{"compound": "BiSn", "space_group": "No. 119", "system": "(100)-oriented surface, slab thickness = 9.3 Å", "method": "GGA-PBE", "surface energy per unit area [J m⁻²]": 0.30}
{"compound": "Ni3Fe2", "space_group": "No. 12", "system": "(100)-oriented surface, slab thickness = 7.2 Å", "method": "GGA-PBE", "surface energy per unit area [J m⁻²]": 2.20}
{"compound": "wurtzite CdTe", "space_group": "No. 186", "system": "(10-10)-oriented surface, slab thickness = 8.1 Å", "method": "WC", "remark": "doubtful: it includes the strain energy of another functional's geometry", "surface energy per unit area [J m⁻²]": 0.22}
{"compound": "Sc3In2N5", "space_group": "Immm", "system": "(010) surface, 6.8 Å film", "method": "PET-MAD-S 1.6 (machine-learned potential)", "surface energy per unit area [J m⁻²]": 1.19}
{"compound": "MnP-type NiSi", "system": "(001)-oriented surface, slab thickness = 11.0 Å", "method": "GGA-PBE", "remark": "doubtful: it includes the strain energy of another functional's geometry", "surface energy per unit area [J m⁻²]": 1.94}
{"compound": "ordered W0.5Mo0.5Si2", "space_group": "No. 12", "system": "(100)-oriented surface, slab thickness = 3.9 Å", "method": "RPBE", "remark": "doubtful: it includes the strain energy of another functional's geometry", "surface energy per unit area [J m⁻²]": 2.34}
{"compound": "B1 YN", "system": "(110)-oriented surface, slab thickness = 6.9 Å", "method": "LDA", "remark": "doubtful: it includes the strain energy of another functional's geometry", "surface energy per unit area [J m⁻²]": 2.31}
{"compound": "BaGe5", "space_group": "Imma", "system": "(110) surface, 4.2 Å film", "method": "WC", "remark": "doubtful: it includes the strain energy of another functional's geometry", "surface energy per unit area [J m⁻²]": 0.51}
{"compound": "Rb2Pd3Se4", "space_group": "Fddd", "system": "(010) surface, 5.7 Å film", "method": "revPBE", "remark": "doubtful: it includes the strain energy of another functional's geometry", "surface energy per unit area [J m⁻²]": 0.59}
{"compound": "lautite (CuAsS)", "space_group": "Pnma", "system": "(001) surface, 5.4 Å film", "method": "PET-OMat-S (machine-learned potential)", "surface energy per unit area [J m⁻²]": 0.86}
{"compound": "OsCaBa2O6", "space_group": "No. 225", "system": "(110)-oriented surface, slab thickness = 11.9 Å", "method": "GGA-PBE", "surface energy per unit area [J m⁻²]": 0.85}
{"compound": "beta-Ga2O3", "space_group": "No. 12", "system": "(100)-oriented surface, slab thickness = 11.9 Å", "method": "MACE-MPA-0+D3(BJ) (machine-learned potential)", "surface energy per unit area [J m⁻²]": 0.73}
{"compound": "C40 CrSi2", "space_group": "P6222", "system": "(0001) surface, 4.2 Å film", "method": "GGA-PBEsol", "remark": "doubtful: it includes the strain energy of another functional's geometry", "surface energy per unit area [J m⁻²]": 2.24}
{"compound": "SnCdSeTe", "space_group": "R3m", "system": "(11-20) surface, 6.4 Å film", "method": "GGA-PBEsol", "surface energy per unit area [J m⁻²]": 0.28}
{"compound": "AlCu2Ag2", "space_group": "No. 107", "system": "(110)-oriented surface, slab thickness = 6.3 Å", "method": "PBE+D4", "remark": "doubtful: it includes the strain energy of another functional's geometry", "surface energy per unit area [J m⁻²]": 1.55}
{"compound": "WGeSi", "space_group": "I4mm", "system": "(110) surface, 7.0 Å film", "method": "GGA-PBE", "surface energy per unit area [J m⁻²]": 1.91}
{"compound": "MoGeSi", "space_group": "I4mm", "system": "(110) surface, 11.5 Å film", "method": "GGA-PBE", "remark": "doubtful: it includes the strain energy of another functional's geometry", "surface energy per unit area [J m⁻²]": 1.91}
{"compound": "Pb3S2Se", "space_group": "No. 164", "system": "(10-10)-oriented surface, slab thickness = 14.6 Å", "method": "SevenNet-0 (machine-learned potential)", "surface energy per unit area [J m⁻²]": 0.26}
{"compound": "ordered In0.5Ga0.5Sb", "space_group": "No. 156", "system": "(11-20)-oriented surface, slab thickness = 8.9 Å", "method": "GGA-PBEsol", "surface energy per unit area [J m⁻²]": 0.40}
{"compound": "PdFeV2", "space_group": "No. 123", "system": "(110)-oriented surface, slab thickness = 7.6 Å", "method": "GGA-PBEsol", "remark": "doubtful: it includes the strain energy of another functional's geometry", "surface energy per unit area [J m⁻²]": 2.61}
{"compound": "SnNiAg2", "space_group": "No. 129", "system": "(100)-oriented surface, slab thickness = 4.2 Å", "method": "r²SCAN", "remark": "doubtful: it includes the strain energy of another functional's geometry", "surface energy per unit area [J m⁻²]": 0.99}
{"compound": "NbScY2O7", "space_group": "No. 8", "system": "(010)-oriented surface, slab thickness = 14.4 Å", "method": "GGA-PBE", "surface energy per unit area [J m⁻²]": 1.17}
{"compound": "vacancy-ordered double perovskite Cs2TeI6", "system": "(111)-oriented surface, slab thickness = 13.4 Å", "method": "PET-OMat-S (machine-learned potential)", "surface energy per unit area [J m⁻²]": 0.02}
{"compound": "Al5Ni2IrRu2", "space_group": "No. 99", "system": "(110)-oriented surface, slab thickness = 8.4 Å", "method": "LDA", "remark": "doubtful: it includes the strain energy of another functional's geometry", "surface energy per unit area [J m⁻²]": 2.30}
{"compound": "ordered W0.25Mo0.75", "space_group": "No. 65", "system": "(010)-oriented surface, slab thickness = 6.7 Å", "method": "GGA-PBEsol", "surface energy per unit area [J m⁻²]": 3.27}
{"compound": "HfO2", "space_group": "No. 137", "system": "(100)-oriented surface, slab thickness = 7.1 Å", "method": "rev-vdW-DF2", "remark": "doubtful: it includes the strain energy of another functional's geometry", "surface energy per unit area [J m⁻²]": 1.56}
{"compound": "ReMo2", "space_group": "No. 69", "system": "(100)-oriented surface, slab thickness = 7.8 Å", "method": "PET-OMAD-S (machine-learned potential)", "surface energy per unit area [J m⁻²]": 3.49}
{"compound": "SrB6", "space_group": "No. 221", "system": "(110)-oriented surface, slab thickness = 11.8 Å", "method": "SevenNet-0+D3(BJ) (machine-learned potential)", "surface energy per unit area [J m⁻²]": 2.63}
{"compound": "rock-salt InN", "space_group": "Fm-3m", "system": "(110) surface, 11.5 Å film", "method": "LDA", "remark": "doubtful: it includes the strain energy of another functional's geometry", "surface energy per unit area [J m⁻²]": 1.82}
{"compound": "omega-Ti", "system": "(10-10)-oriented surface, slab thickness = 5.1 Å", "method": "RPBE", "surface energy per unit area [J m⁻²]": 1.98, "experiment": "Ti (phase not stated): mean surface energy 1.69 J/m² (solid-vapor, at the melting point)"}
{"compound": "PtNi", "space_group": "No. 166", "system": "(11-20)-oriented surface, slab thickness = 9.3 Å", "method": "LDA", "surface energy per unit area [J m⁻²]": 2.56}
{"compound": "ZnNiLaSi", "space_group": "No. 65", "system": "(100)-oriented surface, slab thickness = 4.2 Å", "method": "MACE-MPA-0 (machine-learned potential)", "surface energy per unit area [J m⁻²]": 1.06}